Calculated properties

Calculations on ZrTi2Ni3PdAs4 [Pm] with r2SCAN meta-GGA yield a number of electrons in occupied 4d states per Pd atom of 9.1, a palladium 4d band centre (filled states only, Fermi level at zero) of -3.99 eV, a number of electrons in occupied 4s states per As atom of 1.6, an arsenic 4s band centre (filled states only, Fermi level at zero) of -12.26 eV, a number of electrons in occupied 4p states per As atom of 3.8 and an arsenic 4p band centre (filled states only, Fermi level at zero) of -4.42 eV. With r2SCAN meta-GGA, we obtain for Y$_4$Ni$_3$Al [No. 25] a free-carrier plasma energy without interband screening of 2.89 eV, a minimum unscreened plasma energy over polarizations of 1.61 eV, a lowest plasmon energy of 13.16 eV, a plasmonic figure of merit −ε′/ε″ at 633 nm of 0.36, a solar absorptance of an opaque sample of 39 % and a visible light transmittance of a 10 nm film of 28 %. With r2SCAN meta-GGA, we obtain for Ba4GeSb [Pnma] a maximum sphere-projected spin moment of 0.07 μB. Calculations on Hf$_5$BN$_4$ [No. 87] with r2SCAN meta-GGA (remark: metallic, and in good metals electrons carry most of the heat) yield a K/G of 1.41, a longitudinal sound velocity of 6.12 km s⁻¹, a transverse sound velocity of 3.70 km s⁻¹, a mean acoustic wave velocity of 4.09 km s⁻¹, a Debye temperature of 531 K and a κ$_L$,min of 1.4 W/(m K). Calculations on C$_{19}$H$_{14}$NOPS [No. 2] with r2SCAN + SOC yield a SOC-induced valence-band spin splitting of 0.00 meV, a spin-splitting parameter α of the valence band of 0.00 eV Å, a conduction-band spin splitting Δ$_c$ of 0.00 meV and a coefficient α of the linear-in-k spin splitting in the conduction band of 0.00 eV Å. With HSE06 hybrid DFT, we obtain for CaAl$_2$(CO$_3$)$_2$(OH)$_4$·4H$_2$O [No. 2] a calculated minimum vertical gap between the valence and conduction bands of 7.26 eV and a calculated band gap with SOC of 7.26 eV. Calculations on LaMnRuSi$_2$ [No. 119] with r2SCAN meta-GGA yield a ΔH$_f$ of -0.77 eV atom⁻¹. Calculations on Ta$_5$Sn$_2$Si [No. 140] with r2SCAN meta-GGA yield a L* value of 78, a CIE a* of 0.00, a CIE 1976 b* coordinate of 4 and a metric chroma C*$_{ab}$ of 4.